Relaxed structures from a DFT study of gaseous LaCl3(CO); name: carbonyltrichlorolanthanum

They can include metastable forms and fragments. An ion may have rearranged or come apart. Learned potentials proposed many of the starting structures.

The neutral form of LaCl3(CO) (1 C, 3 Cl, 1 La and 1 O atoms, singlet), relaxed in ωB97X-D3(BJ):
6
pbc="F F F"
La 0.351 -0.939 0.738
Cl 1.131 0.987 2.309
Cl 1.879 -1.668 -1.24
Cl -2.167 -1.606 0.696
C -0.441 1.186 -0.927
O -0.754 2.041 -1.576

The cation of LaCl3(CO) (1 C, 3 Cl, 1 La and 1 O atoms, charge +1, doublet), relaxed in ωB97X-D3(BJ):
6
pbc="F F F"
La 0.247 -0.76 0.902
Cl -0.353 1.339 2.131
Cl -1.304 -1.012 -1.262
Cl -1.79 -2.516 0.797
C 1.433 1.074 -0.934
O 1.767 1.876 -1.634

The anion of LaCl3(CO) (1 C, 3 Cl, 1 La and 1 O atoms, charge -1, doublet), relaxed in ωB97X-D3(BJ):
6
pbc="F F F"
La 0.183 -0.481 0.37
Cl 1.339 0.583 2.53
Cl 1.934 -1.971 -1.014
Cl -1.965 -1.997 0.871
C -0.577 1.48 -1.046
O -0.915 2.386 -1.71

The neutral form of LaCl2(CO) (1 C, 2 Cl, 1 La and 1 O atoms, doublet), relaxed in ωB97X-D3(BJ):
5
pbc="F F F"
La -0.694 0.3 -0.137
Cl -1.069 1.449 -2.449
Cl -2.493 -0.08 1.712
C 1.605 -0.62 0.33
O 2.65 -1.048 0.545

The cation of LaCl2(CO) (1 C, 2 Cl, 1 La and 1 O atoms, charge +1, singlet), relaxed in ωB97X-D3(BJ):
5
pbc="F F F"
La -0.921 1.16 0.479
Cl -1.287 1.593 -1.951
Cl -2.316 -0.773 1.215
C 1.826 -0.649 0.201
O 2.699 -1.331 0.057

The anion of LaCl2(CO) (1 C, 2 Cl, 1 La and 1 O atoms, charge -1, triplet), relaxed in ωB97X-D3(BJ):
5
pbc="F F F"
La 0.625 -0.241 0.36
Cl 0.249 -1.713 2.574
Cl 2.882 1.144 -0.086
C -1.411 0.279 -1.096
O -2.345 0.531 -1.751
